First-principles data

We ran HSE06//r²SCAN+rVV10 on initially bare rutile SnO2(110), after adsorbing 9.3 H per nm² (1.29 nm² cell) (remark: a rebuilt layer, which a real surface needn't reach; sensitive to the slab's thickness) and found that its shift of the vacuum level from the unmodified surface (against the potential deep in the slab) is -2.53 eV.
We ran RPBE//r²SCAN+rVV10 on hydroxylated monoclinic ZrO2(001) with 7.5×10¹⁴ bridging OH/cm², after adsorbing 1.9×10¹⁴ HF/cm² (periodic surface cell, 1.07 nm² in area) and found that its shift of the vacuum level from the unmodified surface (against the potential deep in the slab) is -0.09 eV.
We ran r²SCAN+rVV10 on initially clean Si(100)-p(2×2) with buckled dimers after adsorption of 10.2 S atoms per nm² (periodic surface cell, 1.18 nm² in area) (remark: a rebuilt layer, which a real surface needn't reach; this method missed its lab check on level shifts) and found that its shift of the vacuum level from the unmodified surface (against the potential deep in the slab) is 0.72 eV.
When GaN(10-10) passivated by one NH2 on each outermost Ga and one H on each outermost N, after replacing 1.0 NH2 per nm² by Br (periodic surface cell, 0.99 nm² in area) is calculated with HSE06//r²SCAN+rVV10, the shift of the vacuum level from the unmodified surface (against the potential deep in the slab) is 0.44 eV.
We ran r²SCAN+rVV10 on 4H-SiC(11-20) with 18.6 Cl per nm² adsorbed onto the initially bare surface (periodic surface cell, 1.07 nm² in area) (remark: a rebuilt layer, which a real surface needn't reach; this method missed its lab check on level shifts) and found that its shift of the vacuum level from the unmodified surface (against the potential deep in the slab) is -0.09 eV.
We ran HSE06//r²SCAN+rVV10 on the surface obtained from bare rutile GeO2(110) by removing 0.9 O per nm² and incorporating 2 F for every O lost (periodic surface cell, 1.07 nm² in area) (remark: sensitive to the slab's thickness) and found that its shift of the vacuum level from the unmodified surface (against the potential deep in the slab) is 0.25 eV.
We ran rev-vdW-DF2//r²SCAN+rVV10 on O adsorbed at 21.7 per nm² on H-terminated Ge(111) (one H on each top Ge) (periodic surface cell, 1.25 nm² in area) (remark: a rebuilt layer, which a real surface needn't reach; r2SCAN+rVV10 missed its lab check on level shifts) and found that its shift of the vacuum level from the unmodified surface (against the potential deep in the slab) is 1.44 eV.
We ran RPBE//r²SCAN+rVV10 on α-quartz SiO2(10-10) with 7.6 vicinal silanols per nm², after adsorbing 0.8 HCl per nm² (1.31 nm² cell) and found that its shift of the vacuum level from the unmodified surface (against the potential deep in the slab) is 0.16 eV.
We ran r²SCAN+rVV10 on diamond(111), with one H on each top C atom, after adsorbing 2.3 HF per nm² (periodic surface cell, 0.88 nm² in area) (remark: a rebuilt layer, which a real surface needn't reach; this method missed its lab check on level shifts) and found that its shift of the vacuum level from the unmodified surface (against the potential deep in the slab) is 0.90 eV.
We ran r²SCAN+rVV10 on m-WO3(001), clean before modification, with 5.5 O nm⁻² converted to 2 Cl each (periodic surface cell, 1.08 nm² in area) (remark: a rebuilt layer, which a real surface needn't reach) and found that its shift of the vacuum level from the unmodified surface (against the potential deep in the slab) is 0.17 eV.